First-principles data

Crystal & Space group & Case & Theory & Remark & Result \\
\hline
elementary step SiH$_4$* → SiH$_3$* + H* on the Ni/Si-terminated NiSi(111) surface precovered by 1.9 Me-amd nm⁻² & - & 1.54 nm² cell, Me-amd: N,N'-dimethylacetamidinate & rev-vdW-DF2 & this method missed its lab check on clean surfaces' barriers; the search may have missed a lower arrangement of the layer; the clean surface's cell may differ in width; the clean surface's value is doubtful; it binds differently on the clean surface & transition-state destabilization relative to the clean surface, both energies referenced to the gas (positive = less stable) 0.10 eV \\
bare Mo(110) surface & - & P atom (bonded to 3 O and C) of intact adsorbed BuPO3H2, surface coverage 0.65 nm⁻² & r2SCAN+rVV10 & - & smallest bonded P–O distance 1.53 Å; maximum P–O bond length 1.56 Å; d_P-C 1.77 Å; vertical distance above the highest heavy atom of the adsorbate-free surface 3.2 Å \\
bare Ir(111) surface & - & surface Ir atom (bonded to 9 Ir, and to C of the adsorbate; 0.2 Å above the adsorbate-free surface's top heavy atom; one of 2 alike) beside reacted GaEt3 (split into C2H5Ga (on Ir) and 2 × C2H5 (on Ir)), surface coverage 0.98 nm⁻² & PBEsol ΔSCF on r2SCAN+rVV10 geometries & its lab check passed, but had no case like this; other products may be lower & Ir 4f7/2 BE (vs. E$_F$, one-point calibration to experiment) 60.47 eV; ΔBE(Ir 4f7/2) vs. the substrate peak -0.34 eV \\
C & Fd$\bar{3}$m & Ge_C at the 60° perfect dislocation, Burgers vector 1/2⟨110⟩, line along ⟨110⟩, glide plane (111), core structure: glide set, with a 5/7 ring and its core atoms paired along the line, one defect per 10.1 Å of line & r²SCAN & not checked against measurements & 0/-1 charge-state transition energy at the dislocation core, referenced to the bulk valence band edge 2.85 eV \\
monoclinic ZrO$_2$ & - & Ti$_{Zr}$-C$_{O}$, charge -1, spin 1/2, on the O site with 4 Zr at a mean 2.21 Å, about C1 symmetry, nucleus: O with 1 Ti at 2.02 Å and 2 Zr at 2.06 to 2.13 Å, 2.74 Å from the atom with the most spin & HSE06 & this charge is never the stable one & N$_p$↑ − N$_p$↓ in the atom's PAW sphere 0.010 electrons \\
an O vacancy in amorphous In-Ga-Zn oxide (In:Ga:Zn = 1:4:1) & - & 174-atom sample no. 6 & HSE06 (relaxed in HSE06) + transition-state theory with r2SCAN prefactors & a learned potential made the glass; not checked against measurements; corrected for the glass's own relaxation & lg(D$_0$ / cm² s⁻¹), charge state +2, Arrhenius fit over 100–400 °C -1.0 \\
WF$_6$ on As-S-dimer-terminated GaAs(100) with (2×2) periodicity & - & non-dissociative adsorption, θ = 0.78 nm⁻² & r2SCAN+rVV10 & the gap nearly closes, so it's sensitive to the cell and method & distortion energy of the surface on adsorption 0.00 eV; adsorbate deformation energy 0.01 eV; interaction energy of the strained adsorbate and surface in the distortion/interaction analysis -0.45 eV; nonlocal correlation contribution to the adsorption energy (dispersion) -0.29 eV \\
amorphous Ga-Zn-O with Ga:Zn = 1:2 & - & O atom (bonded to 2 Ga and 1 Zn; 3.05 Å from the defect) at interstitial H (charge +1; as a hydroxyl; nearest metals Ga at 2.3 Å, Zn at 2.4 Å, Ga at 2.4 Å, Ga at 2.6 Å and Zn at 2.7 Å) & r²SCAN & such values missed their lab check; a learned potential made the glass; the sign means little, as η is near 1 & electric quadrupole coupling constant C_Q of the O-17 nucleus 5.07 MHz; asymmetry parameter η of the electric field gradient tensor 0.99 \\
magnesium- and tungsten-codoped wurtzite GaN, with 12.5% and 4.17% of cation sites occupied, respectively & - & σ = 0, monodomain, single SQS configuration, Ga$_{40}$Mg$_6$W$_2$N$_{48}$ & r²SCAN & the same calculation in r2SCAN+rVV10 missed its lab check & piezoelectric coefficient d$_{33}$ 3.7 pm/V; piezoelectric coefficient d$_{31}$ -1.7 pm/V; piezoelectric coefficient d$_{15}$ -2.7 pm/V; film piezoelectric modulus d33,f under substrate clamping, along c 2.73 pm/V \\
amorphous indium gallium zinc oxide with an atomic ratio of In:Ga:Zn = 3:2:1 & - & Ga atom (neighbours O at 1.83, 1.86 and 1.89 Å; H at 1.63 Å; nearest metal Zn at 3.22 Å; 1.63 Å from the defect) at an O vacancy holding one H (charge -1; as H on metal; the missing O was bonded to 1 In, 1 Ga and 1 Zn; nearest metals Zn at 1.9 Å, Ga at 1.9 Å, In at 2.2 Å, Ga at 3.2 Å and In at 3.7 Å) & LAK on r2SCAN geometries & such values missed their lab check; a learned potential made the glass; metals trap two of the electrons, and in HSE06 such forms are almost never as stable as charge +1 & nuclear quadrupole coupling constant C_Q of ⁷¹Ga 19.9 MHz; asymmetry parameter η of the electric field gradient tensor 0.60 \\
elementary step NiCl$_2$* → NiCl* + Cl* on the Si termination of NiSi$_2$(111) at 6.1 nm⁻² I precoverage & - & surface cell area 1.15 nm² & r2SCAN+rVV10//rev-vdW-DF2 & this method puts whole depositions too far uphill; a bond is so stretched that an adsorbate may be little more than its pieces; an adsorbed state may be short-lived & reaction energy E$_{rxn}$, non-interacting separate adsorbates -0.41 eV \\
ZrHfO$_4$ & Pc & H$_{i}$-Al$_{Zr}$, total magnetic moment 0 μB for q = 0 and 1 μB for q = -1 & DD-r2SCAN + one-dimensional multiphonon theory with HSE06 coupling & one charge is never the lowest (negative U); from an extrapolated curve; such values missed their lab check badly, and real capture can be far faster & direct non-radiative multiphonon capture cross-section for electrons at room temperature, defect initially in charge state 0 5.8e-15 cm² \\
reaction Hf(cyclo[CCHCHCHCH])Cl3* → HfCl3* + cyclo[CCHCHCHCH]* on Si-terminated HfSi(210) (axes b < c < a) & - & - & r2SCAN+rVV10//rev-vdW-DF2 & this method puts whole depositions too far uphill; an adsorbate's ring lies on the surface, and has nearly left its metal & reaction energy E$_{rxn}$, non-interacting separate adsorbates -0.15 eV \\
Al(N(CH$_3$)$_2$)2F adsorbed on a (10$\bar{1}$1)-oriented, aluminum-terminated Ni$_2$Al$_3$ substrate & - & - & optB88-vdW//rev-vdW-DF2 & the same calculation in rev-vdW-DF2 missed its lab check & adsorbate binding energy (negative = attractive) -3.44 eV; formation energy relative to Al(s), CH$_4$(g), NH$_3$(g), HF(g) and H$_2$(g) -1.81 eV \\
HfO$_2$($\bar{1}$11) (monoclinic, hydroxylated, 2.3 terminal OH nm⁻² + 2.3 bridging OH nm⁻²) & - & S atom (bonded to 2 O, and to O of the surface) of intact adsorbed SO2, surface coverage 0.76 nm⁻² & HSE06 ΔSCF on r2SCAN+rVV10 geometries & its lab check passed, but had no case like this; less sure, as electrons probably drifted into a level that the hole pulls down & S 2p3/2 core ionization energy (relative to the vacuum level of the surface with no adsorbate, calibrated using one experimental peak) 172.74 eV \\
the reaction AlBrCl2* → AlCl2* + Br* on Al-terminated D023-ZrAl3(110) & - & - & r2SCAN+rVV10//rev-vdW-DF2 & this method puts whole depositions too far uphill & reaction energy E$_{rxn}$, non-interacting separate adsorbates -0.04 eV \\
Ga$_2$O$_3$ (amorphous) & - & O atom (bonded to 3 Ga; 1.94 Å from the defect) at interstitial H (charge +1; as a hydroxyl; nearest metals Ga at 2.5 Å, Ga at 2.5 Å, Ga at 2.8 Å, Ga at 2.9 Å and Ga at 3.2 Å) & r²SCAN & such values missed their lab check; a learned potential made the glass; includes a lasting rearrangement of the glass & electric quadrupole coupling constant C_Q of the O-17 nucleus 4.61 MHz; asymmetry parameter η of the electric field gradient tensor 0.33 \\
protonolysis reaction TaI$_5$ + CH$_3$CH(CH$_3$)OH → Ta(CH$_3$CH(CH$_3$)O)I4 + HI in the gas phase & - & - & PBE0-D3(BJ)//ωB97X-D3(BJ) & the same calculation in ωB97M-V missed its lab check on activation energies & 298 K activation enthalpy for the singlet channel measured from the separated-reactant asymptote -14.6 kJ mol⁻¹ \\
cubic Y$_2$O$_3$ & Ia$\bar{3}$ & H$_{i}$-Hf$_{Y}$, charge +1, spin 1/2, on the Y site with 6 O at a mean 2.28 Å, about C1 symmetry, nucleus: Hf with 6 O at 2.11 to 2.12 Å, part of the defect, 4.42 Å from the atom with the most spin & PBEsol on HSE06 geometries & this charge is never the stable one; the isotropic part lacks core polarization & A$_{iso}$(¹⁷⁷Hf) 7.16 MHz; dipolar ¹⁷⁷Hf hyperfine coupling constant T (A∥ = a$_{iso}$ + 2T) 0.76 MHz \\
gas-phase ligand-exchange reaction TaF$_5$ + GeH$_4$ → TaHF$_4$ + GeH$_3$F & - & - & transition-state theory with Eckart tunneling on r2SCAN-D4//ωB97X-D3(BJ) & not checked against measurements & log₁₀[k$_∞$(100 °C)/(cm³ molec⁻¹ s⁻¹)] -26.7; log₁₀[k$_∞$(200 °C)/(cm³ molec⁻¹ s⁻¹)] -23.6; log₁₀[k$_∞$(300 °C)/(cm³ molec⁻¹ s⁻¹)] -21.7; log₁₀[k$_∞$(400 °C)/(cm³ molec⁻¹ s⁻¹)] -20.3 \\
MgO in the rock-salt structure with Be occupying 6 of the 16 Mg sites in the cell & - & minimum-energy configuration among those sampled, fully optimized, P1 symmetry, a ≤ b ≤ c in pseudocubic notation, monodomain, clamped-cell response at 0 K & r2SCAN+rVV10 with PBEsol's Born charges and ε∞ & this method missed its lab check; the rock-salt cell is probably only metastable; the rock-salt cell is far from its ideal form; r2SCAN+rVV10 misses the rise in permittivity seen in real (Be,Mg)O films & static permittivity parallel to the c axis 22.0 \\
4H-SiC & - & N$_{C}$-Cl$_{C}$, 4H polytype, charge -1, spin 1/2, on the hexagonal site of C and the hexagonal site of C, about C1 symmetry, nucleus: C with 4 Si at 1.83 to 1.89 Å, 1.83 Å from the atom with the most spin & HSE06 & - & spin density integrated over the atom's Voronoi cell 0.032 electrons; l = 0 projected spin population in the atom's PAW sphere 0.004 electrons; N$_p$↑ − N$_p$↓ in the atom's PAW sphere 0.005 electrons \\
grain-boundary diffusion of Si along the (11$\bar{2}$4)[1$\bar{1}$00] symmetric tilt boundary of hcp Ru & - & - & r²SCAN & this method missed its lab check & migration energy of the Si–vacancy pair on Ru sites along [1$\bar{1}$00] 2.06 eV; migration energy of the Si–vacancy pair on Ru sites along [22$\bar{4}$$\bar{3}$] 1.48 eV; migration energy of the Si interstitial or interstitialcy along [1$\bar{1}$00] 2.69 eV; migration energy of the Si interstitial or interstitialcy along [22$\bar{4}$$\bar{3}$] 2.22 eV \\
the gas-phase protolysis RuF5 + (CH3)3CNH2 → Ru((CH3)3CNH)F4 + HF & - & - & r2SCAN-D4//ωB97X-D3(BJ) & the same calculation in ωB97M-V missed its lab check on activation energies & ΔH‡(298 K) from separated reactants on the quartet surface -102.8 kJ mol⁻¹ \\